First-principles data

Sn-substituted cubic BN (F-43m) ([Sn] = 1.3×10²¹ cm⁻³, 1.56% of B sites), non-SOC calculation, ordered array of neutral impurities, host at its undoped r2SCAN lattice constants | HSE06 on r²SCAN geometries (remark: this method missed its lab check) | Fermi energy referenced to the VBM 6.124 eV | m*$_{opt}$ (electrons) 0.418 m_e | unscreened plasma frequency 2.09 eV